| formula | space group | method | harmonic mean of the directional hole effective masses [mₑ] |
|---|---|---|---|
| cotunnite (lead chloride) | Pnma | rSCAN | 1.636 |